Computed values

According to DFT (r2SCAN), Li3Ag2AuGa4Al2O12 [C2/m] has a bulk modulus of 154 GPa. At the DFT (r2SCAN) level, monoclinic Sr3LuHfO5N [No. 9] shows a bulk modulus of 101 GPa. According to r²SCAN+rVV10, monoclinic MgIn4Te4 [No. 12] has a bulk modulus of 24 GPa. According to r²SCAN+rVV10, tetragonal Cu4MgBeSi2Te8 [No. 81] has a bulk modulus of 58 GPa.